First-principles data

[r2SCAN+rVV10] Hf3SbS8 [R-3m]: interband contribution to ε2 at 0.5 eV = 0.00, interband contribution to ε2 at 0.75 eV = 0.06, interband contribution to ε2 at 1 eV = 0.38, interband contribution to ε2 at 1.25 eV = 0.74, interband contribution to ε2 at 1.5 eV = 1.5, interband contribution to ε2 at 2 eV = 3.1
[DFT-r2SCAN] MgCoZn12 [C2/m]: interband contribution to ε2 at 3 eV = 21, interband contribution to ε2 at 5 eV = 3.5
[DFT-r2SCAN] MgPtZn2 [Pmmn]: interband contribution to ε2 at 0.5 eV = 58, interband contribution to ε2 at 0.75 eV = 46, interband contribution to ε2 at 1 eV = 34, interband contribution to ε2 at 1.25 eV = 27, interband contribution to ε2 at 1.5 eV = 18, interband contribution to ε2 at 2 eV = 11
[DFT-r2SCAN] Pd6In2Te [P-62m]: interband contribution to ε2 at 0.5 eV = 51, interband contribution to ε2 at 0.75 eV = 43, interband contribution to ε2 at 1 eV = 46, interband contribution to ε2 at 1.25 eV = 39, interband contribution to ε2 at 1.5 eV = 28, interband contribution to ε2 at 2 eV = 22